AlMg2B6 in P6/mmm, hexagonal
functional: linear response in r2SCAN
electron-phonon coupling parameter λ_el-ph: 0.43

BePt2Li in P-6m2, hexagonal
functional: r2SCAN
formation energy from the elements: -0.59 eV atom⁻¹

CdAu2LiCs in I-4m2, tetragonal
functional: r2SCAN
calculated electronic band gap: 0.00 eV

Cs3H3S2 in C2/m, monoclinic
functional: r2SCAN
formation energy from the elements: -0.74 eV atom⁻¹

AuAsTe4 in C2/m, monoclinic
functional: PBEsol
calculated density: 8.24 g/cm³
total density of states (TDOS) at E_F: 0.34 per eV per atom

Cu4K3S4 in P2/m, monoclinic
functional: r2SCAN+rVV10, for the best-conducting or the mean polarisation
first plasmon energy E_p (best-conducting or mean polarisation): 1.61 eV

PtCuO2 in C2/m, monoclinic
functional: r2SCAN
formation energy from the elements: -0.36 eV atom⁻¹

KLa2CuTeS3 in Cmcm
functional: HSE06
calculated direct band gap: 2.37 eV

Ca2Sn3Te5 in I4/mmm
functional: r2SCAN+rVV10
calculated electronic band gap: 0.56 eV

Ge4Ir6As4S9 in Cmc21, orthorhombic
functional: r2SCAN
volume: 17.3 Å^3/atom

ScCa2O3 in C2/m, monoclinic
functional: r2SCAN, for the best-conducting or the mean polarisation
first plasmon energy E_p (best-conducting or mean polarisation): 2.37 eV

SnHf2N MAX phase
functional: r2SCAN
formation energy from the elements: -1.09 eV atom⁻¹